Calculated properties

Compound & Symmetry & System & Theory & Remark & Result \\
\hline
polar orthorhombic (Pca21) HfO2 with Gd on 12.5% of the cation sites, Si on 6.25% of the cation sites and compensating vacancies on 3.12% of the O sites & - & stress-free, one quasi-random Hf26Gd4Si2O62 cell & r2SCAN+rVV10 & the polar phase is strongly distorted & average bond length l$_{av}$ of O 2.064 Å \\
amorphous In-Ga oxide (In:Ga = 2:1) & - & In atom (bonded to 6 O; 3.53 Å from the defect) at an O vacancy holding one H (charge +1; as H on metal; the missing O was bonded to 2 In and 1 Ga; nearest metals Ga at 1.9 Å, In at 2.1 Å, In at 2.7 Å, In at 3.3 Å and In at 3.5 Å) & DFT (r2SCAN) & such values missed their lab check, which had only other elements; a learned potential made the glass & ¹¹⁵In quadrupolar coupling constant C_Q 101 MHz; EFG asymmetry parameter η 0.18 \\
CHCO/Rh(100) & - & - & rev-vdW-DF2 & - & net QTAIM charge on the adsorbate -0.44 e; adsorbate-induced work function change, one adsorbate per 1.16 nm² 0.20 eV; highest harmonic vibrational frequency of the adsorbate 2943 cm⁻¹ \\
C & Fd-3m & Mg on C's site next to interstitial H, net spin 1 μB at charge 0 and 0 μB at charge -1 & DFT (r2SCAN) & such values missed their lab check & relaxation energy in charge state 0, from the equilibrium geometry of charge state -1 0.08 eV; S$_{HR}$ in charge state 0, from the geometry of charge state -1 0.93; ħΩ (charge 0, 0/-1 configuration coordinate) 90 meV; relaxation energy in charge state -1, from the equilibrium geometry of charge state 0 0.10 eV; S$_{HR}$ in charge state -1, from the geometry of charge state 0 1.1; ħΩ (charge -1, 0/-1 configuration coordinate) 91 meV \\
amorphous Ga-Zn oxide (Ga:Zn = 2:1) & - & O atom (bonded to 2 Ga and 1 Zn; to 3 Ga without the defect; 1.75 Å from the defect) at an O vacancy (charge +2; the missing O was bonded to 2 Ga and 1 Zn; nearest metals Zn at 1.9 Å, Ga at 2.5 Å, Ga at 2.8 Å, Ga at 2.8 Å and Ga at 3.2 Å) & LAK on r2SCAN geometries & such values missed their lab check; a learned potential made the glass & C_Q(¹⁷O) 5.20 MHz \\
bare β-Si3N4(10-10) & - & Si atom (in C3H9Si; bonded to 3 C, and to N of the surface) of reacted SiMe3Cl (split into C3H9Si (on N) and Cl (on Si)), coverage 0.76 per nm² & r2SCAN ΔSCF on r2SCAN+rVV10 geometries & not checked against measurements; other products may be lower & Si 2p3/2 CLS (ref.: Si bonded to 3 C and 1 Cl in gas-phase TMSCl) -0.94 eV; initial-state component of the Si 2p3/2 core-level shift (CLS) with respect to Si bonded to 3 C and Cl in the free SiMe3Cl molecule 0.22 eV; final-state (screening) part of the Si 2p3/2 shift relative to Si bonded to 3 C and Cl in gaseous SiMe3Cl -1.16 eV \\
amorphous In-Ga-Zn-O (In:Ga:Zn = 1:4:1) & - & O atom (bonded to 3 Ga; 3.78 Å from the defect) at an O vacancy holding one H (charge -1; as H on metal; the missing O was bonded to 1 In and 2 Ga; nearest metals Ga at 1.8 Å, Ga at 2.0 Å, In at 2.5 Å, Zn at 3.3 Å and Ga at 3.4 Å) & DFT (r2SCAN) & such values missed their lab check; a learned potential made the glass; it may ionize in a larger cell; metals trap two of the electrons, and in HSE06 such forms are almost never as stable as charge +1 & C_Q(¹⁷O) 5.03 MHz; EFG asymmetry parameter η 0.74 \\
single Hf atom on S-deficient freestanding monolayer 1T-TiS$_2$, one S atom removed from the top surface & - & relaxed adsorption geometry, approach from above & r2SCAN+rVV10 & the atom pulls one of the sheet's from its place & Bader partial charge of hafnium 1.70 e; minimum Hf–S separation 2.34 Å; minimum Hf–Ti separation 2.87 Å \\